Calculated properties

DFT (PBE) predicts that cubic TiVCo₆N₂ [#225] (remark: doubtful: it includes the strain energy of another functional's geometry) has an E_f of -0.03 eV/atom.
MACE-MPA-0 (machine-learned potential) gives PtNiGa2 [P4/mmm] (remark: doubtful: it relaxed to a cell whose proportions differ from the given one's by over 8%) an E_f of -0.42 eV/atom.
LAK gives a 2D slab of orthorhombic SiP [#36] (1 layer) (remark: doubtful: it includes the strain energy of another functional's geometry) an E_f of -0.14 eV/atom.
r2SCAN+D3(BJ) gives Hf2SeS3 [P-3m1] an E_f of -1.80 eV/atom.
PBE+D3 gives orthorhombic Al₃P₂As [#44] (remark: doubtful: it includes the strain energy of another functional's geometry) an E_f of -0.58 eV/atom.
optB86b-vdW gives monoclinic SiGe₅P₈ [#6] (remark: doubtful: it includes the strain energy of another functional's geometry) an E_f of 0.24 eV/atom.
MACE-MPA-0 (machine-learned potential) predicts that tetragonal La₂Ni₂In [#127] has an E_f of -0.46 eV/atom.
DFT (LDA) gives TiMoAl6 [C2/m] (remark: doubtful: it includes the strain energy of another functional's geometry) an E_f of -0.38 eV/atom.